Computed values

| Compound | Case | Method | Remark | ¹¹⁵In quadrupolar coupling constant C_Q [MHz] | Electric-field-gradient (EFG) asymmetry η |
|---|---|---|---|---|---|
| amorphous InGaZnO4 | In atom (bonded to 5 O; 3.69 Å from the defect) at interstitial H (charge -1; as H on metal; nearest metals Ga at 1.6 Å, Zn at 2.0 Å, Ga at 2.8 Å, In at 3.0 Å and Ga at 3.3 Å) | r²SCAN | such values missed their lab check, which had only other elements; a learned potential made the glass; usually not the lowest form at this charge; includes a lasting rearrangement of the glass | -165 | 0.59 |